Computed values

crystal & symmetry & system & theory & remark & ²⁹Si isotropic hf coupling (A$_{xx}$ + A$_{yy}$ + A$_{zz}$)/3 [MHz] & axial component b of the ²⁹Si hyperfine tensor (A∥ = a + 2b) [MHz] \\
\hline
3C-SiC & F-43m & Mn on Si's site, 3C polytype, charge +1, spin 1, about Td symmetry, nucleus: Si with 4 C at 1.88 to 1.89 Å, 5.35 Å from the atom with the most spin, mean of 12 alike & HSE06 & may be spin-contaminated; the isotropic part lacks core polarization & -0.40 & -0.12 \\
c-Si & - & nearest-neighbor $\mathrm{Te_{Si}}$–$\mathrm{F_{i}}$ pair, charge 0, spin 1/2, about C3v symmetry, nucleus: Si with 4 Si at 2.35 to 2.36 Å, 5.78 Å from the atom with the most spin, mean of 3 alike & HSE06 & the cell is far too small for this state; sensitive to the k-mesh; rough, as it's sensitive to the k-mesh; the isotropic part lacks core polarization & -24.0 & -0.29 \\